First-principles data

| Formula | Case | Functional | Calculated smallest direct gap [eV] | measured |
|---|---|---|---|---|
| wurtzite ZnS (11-20) | 3.8 Å film | DFT (PBEsol) | 3.077 | bulk ZnS (2H, P63mc): band gap = 3.91 eV (2 K, gap at Gamma) |